Simulation summary

PBEsol molecular dynamics gives one impact of a neutral 8 eV He atom on uncovered W(100) substrate (incident along the normal, on a line that passes 1.29 Å from W at the top and 1.64 Å from W at the top, slab at 0 K) (remark: not checked against measurements; the slab relaxed to another structure in this functional; one trajectory, not a mean) a greatest depth of the He (below the host's highest atom, negative above it) of 0.36 Å and a greatest recoil energy of any of the slab's atoms of 0.48 eV.